r2SCAN+U+rVV10 gives TaCr₂O₆ (space group P4₂/mnm, tetragonal) a mass density of 6.82 g/cm^3, a decomposition energy (negative if stable) of 16 meV/atom and a DOS at EF of 0.21 per eV per atom. r2SCAN+rVV10 gives BiInSe2S (space group Pnma) a mass density of 6.43 g/cm^3 and a cohesive energy (E_coh) of 3.30 eV per atom. r2SCAN+U gives VPO3 (space group P-31c) a mass density of 3.79 g/cm^3 and a decomposition energy (negative if stable) of 58 meV/atom. optB86b-vdW gives RhO(OH) (space group Pmn21) a mass density of 6.83 g/cm^3 and a decomposition energy (negative if stable) of -45 meV/atom.